First-principles data

monoclinic hafnium(IV) oxide in P2_1/c, monoclinic, substitutional F on the O site next to substitutional Zr on the Hf site, charge 0, spin 1/2, on the O site with 3 Hf at a mean 2.08 Å, about C1 symmetry, nucleus: F with 2 Hf at 2.10 to 2.25 Å and 1 Zr at 2.22 Å, part of the defect, 2.22 Å from the atom with the most spin
functional: DD-PBE0 on HSE06 geometries
a_iso(¹⁹F): 14.4 MHz
anisotropic ¹⁹F hyperfine constant b (A∥ = a + 2b): 26.2 MHz
site spin magnetisation (Voronoi-cell integration): 0.052 electrons

α-aluminum(III) oxide in R-3c, rhombohedral, substitutional Cl on the O site next to substitutional F on the O site, charge +1, spin 1/2, about C1 symmetry, nucleus: F with 2 Al at 1.77 to 1.81 Å, part of the defect, 2.51 Å from the atom with the most spin
functional: r2SCAN on HSE06 geometries
remark: this charge is never the stable one; in a test radical the isotropic part was over 25% off the all-electron value
a_iso(¹⁹F): 1518 MHz
anisotropic ¹⁹F hyperfine constant b (A∥ = a + 2b): 112 MHz

ZrSiO4 in I41/amd, F on O's site next to Y on Zr's site, charge +1, spin 1/2, about C1 symmetry, nucleus: F with 1 Si at 1.66 Å, 1 Y at 2.34 Å and 1 Zr at 2.57 Å, part of the defect, 3.02 Å from the atom with the most spin
functional: HSE06 hybrid DFT
remark: in a test radical the isotropic part was over 25% off the all-electron value
a_iso(¹⁹F): -2.65 MHz
anisotropic ¹⁹F hyperfine constant b (A∥ = a + 2b): 4.13 MHz

monoclinic ZrO2 in P21/c, F on O's site next to Nb on Zr's site, charge +1, spin 1/2, on the O site with 3 Zr at a mean 2.09 Å, about C1 symmetry, nucleus: F with 2 Zr at 2.15 to 2.28 Å and 1 Nb at 2.23 Å, part of the defect, 2.23 Å from the atom with the most spin
functional: r2SCAN on HSE06 geometries
remark: in a test radical the isotropic part was over 25% off the all-electron value
a_iso(¹⁹F): 24.8 MHz
anisotropic ¹⁹F hyperfine constant b (A∥ = a + 2b): 22.4 MHz

cubic Y2O3 in Ia-3, F on O's site next to Hf on Y's site, charge -2, spin 1, on the Y site with 6 O at a mean 2.28 Å, about C1 symmetry, nucleus: F with 4 Y at 2.28 to 2.43 Å and 3 O at 2.56 to 2.61 Å, part of the defect, 4.16 Å from the atom with the most spin
functional: PBEsol on HSE06 geometries
remark: in a test radical the isotropic part was over 25% off the all-electron value
a_iso(¹⁹F): 15.2 MHz
anisotropic ¹⁹F hyperfine constant b (A∥ = a + 2b): 3.49 MHz

hexagonal germanium(IV) oxide, substitutional Al on the Ge site next to substitutional F on the O site, charge -1, spin 1/2, about C1 symmetry, nucleus: F with 1 Al at 1.73 Å, part of the defect, 2.29 Å from the atom with the most spin
functional: PBEsol on HSE06 geometries
remark: this charge is never the stable one; in a test radical the isotropic part was over 25% off the all-electron value
a_iso(¹⁹F): 661 MHz
anisotropic ¹⁹F hyperfine constant b (A∥ = a + 2b): 161 MHz